{"formula": "HfVSi", "sg": "P4/nmm", "xc": "r2SCAN", "density of states at the Fermi energy including spin-orbit interaction [per eV per atom]": 0.39, "binding energy per atom relative to free atoms (SOC included) [eV per atom]": 5.89}
{"formula": "MgBa2AsP", "sg": "Cmc21", "xc": "r2SCAN+rVV10", "energy separation between the two highest valence bands [eV]": 0.19}
{"formula": "strontium gold zinc nitride (Sr2AuZnN)", "sg": "P21/m", "xc": "r2SCAN", "ΔE_f [eV per atom]": -0.65}
{"formula": "intermetallic FeCoRhPt", "sg": "I-4m2", "xc": "r2SCAN", "reflectance at 450 nm [%]": 64, "reflectance at 550 nm [%]": 63, "reflectance at 633 nm [%]": 62, "reflectance at 650 nm [%]": 61}
{"formula": "manganese ruthenium sulfide (Mn3RuS6)", "sg": "R-3", "xc": "r2SCAN", "mean Bader basin volume V_Bader of Mn [Å^3]": 9.7, "mean Bader basin volume V_Bader of Ru [Å^3]": 13.7, "mean Bader basin volume V_Bader of S [Å^3]": 21.5}
{"formula": "intermetallic YIn2Sn", "sg": "P4/mmm", "xc": "r2SCAN", "remark": "metallic, and in good metals electrons carry most of the heat", "bulk/shear modulus ratio": 2.81, "longitudinal speed of sound [km s⁻¹]": 3.54, "S-wave velocity V_S [km s⁻¹]": 1.74, "mean acoustic wave velocity [km s⁻¹]": 1.95, "Debye temperature θ_D [K]": 199, "theoretical minimum κ_L [W m⁻¹ K⁻¹]": 0.46}
{"formula": "intermetallic Cs2HfBi2", "sg": "Ibam", "xc": "r2SCAN+rVV10", "density of states effective mass for electrons [m_e]": 3.8, "effective density of states at the conduction band edge at 300 K [cm⁻³]": 1.9e+20, "energy separation between the two lowest conduction bands [eV]": 0.12, "hole effective mass [m_e]": 0.38, "hole density-of-states effective mass [m_e]": 0.66, "valence band effective density of states N_v at 300 K [cm⁻³]": 1.3e+19}
{"formula": "intermetallic Mg2Bi", "sg": "P4/nmm", "xc": "r2SCAN+rVV10", "plasma energy [eV]": 5.47, "root mean square (RMS) electron velocity on the Fermi surface [×10⁵ m/s]": 8.45, "resistivity–mean free path product (ρλ) [×10⁻¹⁶ Ω m²]": 15.0, "minimum unscreened plasma frequency [eV]": 4.39, "maximum plasma energy ħω_p [eV]": 5.93, "ρλ product along the best axis [×10⁻¹⁶ Ω m²]": 13.2}
{"formula": "intermetallic SrPtGa3", "sg": "Cmcm", "xc": "r2SCAN", "ΔE_f [eV per atom]": -0.76}
{"formula": "barium tin vanadium fluoride (BaSn2VF8)", "sg": "P-1", "xc": "r2SCAN+U", "V_zz(Ba) [×10²¹ V/m²]": 16.0, "barium electric field gradient (EFG) asymmetry parameter": 0.62, "abs(C_Q) for Ba [MHz]": 91.3, "maximum barium nuclear quadrupole resonance (NQR) frequency [MHz]": 48.5, "V_zz(Sn) [×10²¹ V/m²]": -19.3, "tin electric field gradient (EFG) asymmetry parameter": 0.18}
{"formula": "calcium manganese nitride (CaMnN3)", "sg": "Cmcm", "xc": "r2SCAN", "number of 3d electrons per manganese atom in filled states": 5.4, "manganese 3d band centre (filled states only, Fermi level at zero) [eV]": -3.15, "number of 2p electrons per nitrogen atom in filled states": 3.8, "nitrogen 2p band centre (filled states only, Fermi level at zero) [eV]": -5.40}
{"formula": "intermetallic LaAg2Sn2", "sg": "P21/m", "xc": "r2SCAN", "mean Bader basin volume V_Bader of La [Å^3]": 25.2, "mean Bader basin volume V_Bader of Ag [Å^3]": 22.7, "mean Bader basin volume V_Bader of Sn [Å^3]": 26.3}
{"formula": "calcium cobalt neptunium oxide (CaCoNpO6)", "sg": "P-31c", "xc": "r2SCAN+U", "avg. Bader charge (Ca) [e]": 1.66, "avg. Bader charge (Co) [e]": 1.51, "avg. Bader charge (Np) [e]": 2.92, "avg. Bader charge (O) [e]": -1.02}
{"formula": "potassium cerium chloride (K3CeCl6)", "sg": "R-3", "xc": "r2SCAN+U shifted to the HSE06 gap", "absorption threshold for vertical transitions at α = 1 μm⁻¹ [eV]": 6.38, "computed absorption onset relative to the band gap [eV]": 1.55, "absorption threshold for vertical transitions at α = 10 μm⁻¹ [eV]": 7.97, "α_dir(589 nm) [per μm]": 0.00, "ideal solar cell efficiency for a 0.5 μm thick absorber with direct absorption only [%]": 0.0}
{"formula": "thallium plutonium sulfide (Tl2PuS3)", "sg": "P21/m", "xc": "HSE06", "computed VBM–CBM gap [eV]": 0.94}
{"formula": "intermetallic La3Mg3Pd2In", "sg": "P-62m", "xc": "r2SCAN", "volume-normalised absorption cross-section of a small spherical particle in water over 400–700 nm [μm²/μm³]": 21, "volume-normalised absorption cross-section of a small spherical particle in water over 700–1350 nm [μm²/μm³]": 5.0}
{"formula": "intermetallic SrYGa2", "sg": "P4/mmm", "xc": "r2SCAN", "V_zz(Sr) [×10²¹ V/m²]": -2.62, "strontium electric field gradient (EFG) asymmetry parameter": 0.00, "abs(C_Q) for Sr [MHz]": 19.3, "maximum strontium nuclear quadrupole resonance (NQR) frequency [MHz]": 3.22, "V_zz(Y) [×10²¹ V/m²]": 7.52, "yttrium electric field gradient (EFG) asymmetry parameter": 0.00}
{"formula": "C5H22B11NSn", "sg": "P-1", "xc": "HSE06", "computed minimum direct band gap [eV]": 4.55, "computed E_g^SOC [eV]": 4.49, "computed lowest direct energy gap with spin–orbit effects [eV]": 4.51}
{"formula": "Sn2OF2", "sg": "C2/m", "xc": "HSE06", "computed minimum direct band gap [eV]": 3.28, "computed E_g^SOC [eV]": 3.11, "computed lowest direct energy gap with spin–orbit effects [eV]": 3.26}
{"formula": "C24H20CuN14O6", "sg": "P-1", "xc": "r2SCAN+rVV10", "magnetization [T]": 0.019}
{"formula": "strontium copper antimonide (Sr2Cu6Sb5)", "sg": "I4/mmm", "xc": "r2SCAN", "first-neighbor distance r(Cu–Sb) [Å]": 2.61, "first-neighbor distance r(Sr–Sb) [Å]": 3.48}
{"formula": "intermetallic BaNi2Zn", "sg": "Pmma", "xc": "r2SCAN", "real dielectric function ε_1(633 nm)": -1.1, "imaginary relative permittivity (2nk) at 633 nm": 16}
{"formula": "intermetallic BaAu4Bi", "sg": "F-43m", "xc": "r2SCAN", "N_5d(E_F) of Ba in states/(eV·Ba atom)": 0.21, "N_5d(E_F) of Au in states/(eV·Au atom)": 0.056, "N_6s(E_F) of Bi in states/(eV·Bi atom)": 0.053, "N_6p(E_F) of Bi in states/(eV·Bi atom)": 0.59}
{"formula": "intermetallic MgCo", "sg": "P4/nmm", "xc": "r2SCAN", "ΔE_f [eV per atom]": 0.08}